Computed values

Crystal	Space group	System	Method	Remark	Result
zinc-blende InAs	F-43m	Ge on In's site, with the pure elements as reservoirs	r2SCAN+rVV10 with HSE06 band edges	not checked against measurements	ΔHf (EF = E_VBM + Eg/2) 0.67 eV; q minimizing the formation energy E_f(q) at EF = Eg/2 above the VBM 1 e
2H-tungsten diselenide	-	Fe_W defect, each chemical potential set to the energy per atom of the pure element	rev-vdW-DF2 with HSE06 band edges	not checked against measurements	ΔHf (EF = E_VBM + Eg/2) 2.19 eV; q minimizing the formation energy E_f(q) at EF = Eg/2 above the VBM 0.00 e
β-Ga2O3	C2/m	interstitial W, with the pure elements as reservoirs	rev-vdW-DF2 with HSE06 band edges	a lower state may be missing; an unsure finite-size correction; not checked against measurements	ΔHf (EF = E_VBM + Eg/2) 1.75 eV; q minimizing the formation energy E_f(q) at EF = Eg/2 above the VBM 5 e
ordered Hf0.5Zr0.5O2	P21	As_O defect, ordered alloy, 2a site coordinated by 2 Zr, 1 Hf and 1 O at an average distance of 2.21 Å, chemical potentials set to those of the pure elements	HSE	not checked against measurements	ΔHf (EF = E_VBM + Eg/2) 8.82 eV; q minimizing the formation energy E_f(q) at EF = Eg/2 above the VBM 1 e; energy of formation for net charge +5 with the electron chemical potential at the VBM -3.96 eV; energy of formation for net charge +3 with the electron chemical potential at the VBM 0.63 eV; energy of formation for net charge +1 with the electron chemical potential at the VBM 5.95 eV; energy of formation for net charge 0 with the electron chemical potential at the VBM 9.25 eV
magnesium oxide	-	Fe_Mg defect, each chemical potential set to the energy per atom of the pure element	rev-vdW-DF2 with HSE06 band edges	not checked against measurements	ΔHf (EF = E_VBM + Eg/2) 4.24 eV; q minimizing the formation energy E_f(q) at EF = Eg/2 above the VBM 0.00 e
FeSi-type RuSi	P213	interstitial B, with the pure elements as reservoirs	rev-vdW-DF2 with HSE06 band edges	an unsure finite-size correction; a lower state may be missing; not checked against measurements	ΔHf (EF = E_VBM + Eg/2) 2.54 eV; q minimizing the formation energy E_f(q) at EF = Eg/2 above the VBM 3 e
silicon	-	F_Si defect, each chemical potential set to the energy per atom of the pure element	r2SCAN with HSE06 band edges	not checked against measurements	ΔHf (EF = E_VBM + Eg/2) -0.17 eV; q minimizing the formation energy E_f(q) at EF = Eg/2 above the VBM 0.00 e
GaAl7N8	Cm	Cl on N's site, an ordered alloy, on the 4b site with 3 Al + 1 Ga neighbours at a mean 1.90 Å, with the pure elements as reservoirs	r2SCAN with HSE06 band edges	a lower state may be missing; not converged with the cell's size; not checked against measurements	ΔHf (EF = E_VBM + Eg/2) 3.29 eV; q minimizing the formation energy E_f(q) at EF = Eg/2 above the VBM 2 e
ferroelectric lithium tantalate	-	N_O defect, under the most favourable growth conditions for the dopant, Δμ_N = -1.03 eV and Δμ_O = -3.8 eV relative to the elemental phases	r2SCAN with HSE06 band edges	not checked against measurements	ΔHf (EF = E_VBM + Eg/2) 2.02 eV
carbon	Fd-3m	In_C defect, each chemical potential set to the energy per atom of the pure element	r2SCAN with HSE06 band edges	not converged with the cell's size; not checked against measurements	ΔHf (EF = E_VBM + Eg/2) 14.43 eV; q minimizing the formation energy E_f(q) at EF = Eg/2 above the VBM -1 e
sapphire (alumina)	-	Li_Al defect, each chemical potential set to the energy per atom of the pure element	rev-vdW-DF2 with HSE06 band edges	not checked against measurements	ΔHf (EF = E_VBM + Eg/2) 2.73 eV; q minimizing the formation energy E_f(q) at EF = Eg/2 above the VBM -2 e
rutile titanium dioxide	P42/mnm	B_i defect, each chemical potential set to the energy per atom of the pure element	r2SCAN with HSE06 band edges	a lower state may be missing; not checked against measurements	ΔHf (EF = E_VBM + Eg/2) -4.62 eV; q minimizing the formation energy E_f(q) at EF = Eg/2 above the VBM 3 e
α-antimony telluride	-	N_i defect, each chemical potential set to the energy per atom of the pure element	rev-vdW-DF2 with HSE06 band edges	an unsure finite-size correction; a lower state may be missing; not checked against measurements	ΔHf (EF = E_VBM + Eg/2) 2.06 eV; q minimizing the formation energy E_f(q) at EF = Eg/2 above the VBM -1 e
ordered Ge0.25Si0.75	P-4m2	Mo_Ge defect, ordered compound, μi set to the pure elements	rev-vdW-DF2 with HSE06 band edges	not checked against measurements	ΔHf (EF = E_VBM + Eg/2) 3.05 eV; q minimizing the formation energy E_f(q) at EF = Eg/2 above the VBM 0.00 e
cubic strontium titanate	Pm-3m	Ge_Sr defect, each chemical potential set to the energy per atom of the pure element	r2SCAN with HSE06 band edges	not checked against measurements	ΔHf (EF = E_VBM + Eg/2) 4.68 eV; q minimizing the formation energy E_f(q) at EF = Eg/2 above the VBM 2 e
bixbyite In2O3	Ia-3	As on In's site, on the 8a site with 6 O neighbours at a mean 2.18 Å, with the pure elements as reservoirs	r2SCAN with HSE06 band edges	a lower state may be missing; not checked against measurements	ΔHf (EF = E_VBM + Eg/2) 0.18 eV; q minimizing the formation energy E_f(q) at EF = Eg/2 above the VBM 2 e